Calculated properties

At the ωB97M-V//ωB97X-D3(BJ) level, gaseous V(NEtMe)3 (name: tris(ethylmethylamido)vanadium) shows a V 3d character of the added electron's orbital in the geometry-optimised anion of 79 %, a V 4s character of the added electron's orbital in the geometry-optimised anion of 17 % and a root-mean-square orbital radius r_rms of the excess electron (relaxed anion) of 1.4 Å. At the ωB97M-V//ωB97X-D3(BJ) level, gaseous VMe2 (name: dimethylvanadium) shows a V 3d character of the added electron's orbital in the geometry-optimised anion of 77 %, a V 4s character of the added electron's orbital in the geometry-optimised anion of 14 %, an added-electron orbital character not attributable to occupied free-atom shells (geometry-optimized anion) of 6 % and a root-mean-square orbital radius r_rms of the excess electron (relaxed anion) of 1.6 Å.